TiCrAl6 (space group P4/mmm, no. 123); r2SCAN meta-GGA; mean Ti Bader volume 12.2 Å3; mean Cr Bader volume 14.9 Å3; mean Al Bader volume 15.8 Å3
CaMg6Ag4 (space group P-6m2); r2SCAN meta-GGA; mean Ca Bader volume 17.2 Å3; mean Mg Bader volume 8.5 Å3; mean Ag Bader volume 42.1 Å3
YRhGaAl4 (space group P4/mmm); r2SCAN meta-GGA; mean Y Bader volume 15.2 Å3; mean Rh Bader volume 37.4 Å3; mean Ga Bader volume 23.6 Å3; mean Al Bader volume 12.2 Å3
C11H14AuCl4NOS (space group P-1, no. 2); r²SCAN+rVV10; mean N Bader volume 13.0 Å3; mean H Bader volume 6.1 Å3; mean Au Bader volume 19.0 Å3; mean C Bader volume 9.8 Å3; mean O Bader volume 11.8 Å3; mean S Bader volume 24.5 Å3